Simulation summary

Compound, Space group, Case, Method, Calculated bandgap [eV], measured
ordered Hf0.5Zr0.5O2, "P-42_1m, tetragonal", -, PBE, 3.73, -
O6 Pb2 Ti1 Zr1, "P4mm, tetragonal", -, PBE, 2.43, -
Mo4SSe7, Pm, -1.5% biaxial strain in the (001) plane, HSE06@PBE, 1.32, -
Pt1 S2 Se2 Ta1, "C2/m, monoclinic", -, rVV10, 0.00, -
AlB3P4, Pmm2, -, r2SCAN, 0.99, -
wurtzite ZnS, "P6_3mc, hexagonal", +2.25% uniaxial strain parallel to [0001], r2SCAN, 2.66, "unstrained ZnS (2H, P63mc): band gap = 3.91 eV (2 K, gap at Gamma)"
MgMnF4, Cmmm, -, PBEsol, 2.18, -
Cu1 O2 Sc1, "R3m, rhombohedral", at 1.5 gigapascals, LDA, 0.00, Cu1 O2 Sc1 (phase not stated) at ambient pressure: optical gap = 3.3 eV